compound & space group & system & theory & remark & result \\
\hline
Ag8Ge & - & (100) film, about 9 Å thick & HSE06 & - & computed energy band gap 0.00 eV \\
InSnBi & F-43m & (110) surface, 7.8 Å film & r2SCAN & - & E_vac − E_F 4.22 eV \\
TeSO4 & Cc & neutral Li interstitial, 24-atom cell, from the pure elements & LDA & doubtful: it includes the strain energy of another functional's geometry & defect formation enthalpy ΔH_f -1.31 eV \\
BaSr2Cu & R-3m & - & PBEsol & - & elastic constant C13 8.09 GPa; elastic constant C33 23.70 GPa; elastic constant C44 4.46 GPa; polycrystalline Poisson's ratio ν (Hill average) 0.337; polycrystalline P-wave velocity 2.356 km/s; transverse acoustic velocity v_T in polycrystalline form 1.167 km/s \\
Pb2CdSSe2 & C2 & - & HSE06 & - & a 4.170 Å; unit-cell parameter b 6.011 Å; cell parameter along the c axis 12.57 Å; D_calc 7.555 g/cm3; average nearest-neighbor distance 2.882 Å; S–neighbour distance averaged over the 6 closest atoms 2.938 Å \\
MgHfTi2O7 & C2 & neutral Ti monovacancy (V_Ti), 33-atom cell & TASK & - & net μ_spin per cell 4 μ_B; highest spin magnetic moment among all atomic sites 0.913 μ_B \\
InSb2Te4 & - & sheet & MS0 & - & E_vac − E_F 4.63 eV \\
Y2ZnAl & Fm-3m & - & mBEEF & doubtful: it includes the strain energy of another functional's geometry & E_f -0.44 eV per atom \\
Hf2ZrAgN & P2/m & P substituting for N, 1 in 6 & r2SCAN & - & a 4.523 Å; unit-cell parameter b 4.432 Å; cell parameter along the c axis 4.495 Å; average bond length at the dopant site (6 nearest neighbors) 2.401 Å; change in average atomic volume 4.027 % \\
LiBiF4 & I41/a & (101) surface, 4.8 Å film & HSE06 & - & IP 8.17 eV \\
Zr8Pd5Pt3Sn2Ge2Si4 & Cm & - & PET-MAD-S 1.6 (machine-learned potential) & - & average volume per atom 19.6 Å^3/atom \\
Mo2RhNi & I4/mmm & - & LDA & without LO-TO splitting & highest optical phonon frequency at Γ 230 1/cm \\
YSc6InN8 & C2/m & O on the N site (O_N) (next to 4 Sc and 2 Y), 1 in 16 & r2SCAN+rVV10 & - & substitution energy -3.07 eV \\
TiW & R3 & Ta substituting for W (12-fold site), 1 in 16 & r2SCAN+SOC & - & near-Fermi-level density of states (DOS, window half-width ≈ 0.4 eV) 0.953 states/eV per atom \\
Yb3Pt4 & R-3 & neutral Pt monovacancy (V_Pt) (site 2 of 3), 28-atom cell & AM05 & - & near-Fermi-level density of states (DOS, window half-width ≈ 0.4 eV) 0.477 states/eV per atom \\
MgCu2Se2 & R-3m & - & HSEsol & - & computed energy band gap 1.27 eV \\
(10-10)-oriented CsMgBr3 surface & P63/mmc & 13.1 Å film & LAK & doubtful: it includes the strain energy of another functional's geometry & surface energy γ 0.14 J/m^2 \\
L12 FePt3 & - & Zr on the Fe site (Zr_Fe), 1 in 8 & PET-OMat-S (machine-learned potential) & not the ground state & substitution energy -3.03 eV \\
ordered CdS0.5Se0.5 & P-4m2 & P on the Se site (P_Se), 1 in 8 & RS-DDH & doubtful: the cells may be in different spin or electronic states, so their differences needn't come from the stated change & computed largest spacing between adjacent energy levels near the Fermi level 0.980 eV \\
PtPdAl & Pnma & Hg on the Al site (Hg_Al), 1 in 8 & r2SCAN & doubtful & substitution energy 2.69 eV \\
Hf2TaAu & P4/mmm & - & r2SCAN & - & a 3.291 Å; cell parameter along the c axis 7.268 Å \\
AlB3N3As & Pm & neutral N vacancy (site 2 of 3), 32-atom cell & r2SCAN & doubtful: the result may have an error that comes from the set-up or the analysis & average displacement of first-nearest-neighbor atoms away from the defect site 0.165 Å \\
Hf6GaBi2 & P-62m & neutral Hf monovacancy (V_Hf) (12-fold site), 27-atom cell, from the pure elements & PBEsol & - & defect formation enthalpy ΔH_f 1.93 eV \\
Si2GeO6 & C2 & - & MACE-MPA-0 (machine-learned potential) & - & mixing enthalpy with respect to P3221 SiO2 and P3221 GeO2 8.072 meV atom⁻¹ \\